First-principles data

At the PET-OMAD-S+D3(BJ) (machine-learned potential) level, trigonal ordered InSe0.25S0.75 (P3m1) shows a frequency of the lowest Γ-point optical mode (negative values denote imaginary frequencies) of 23.74 cm^-1.
At the DFT-PBEsol level, GeSi3O8 (Immm) (+4.5% shear strain between [010] and [100]) shows a frequency of the lowest Γ-point optical mode (negative values denote imaginary frequencies) of 196.5 cm^-1.
At the PET-MAD-S 1.6 (machine-learned potential) level, tetragonal ordered In0.5Ga0.5P0.5As0.5 (P-4m2) (under biaxial strain of +1.5% in the (001) plane) (remark: without LO-TO splitting) shows a maximum zone-center phonon frequency (no LO-TO splitting) of 333 cm^-1.
At the DFT-PBE level, CsPbCl2Br (P4/mmm) (-2% uniaxial strain along [100]) shows a mean atomic volume of 39.6 Å³ per atom.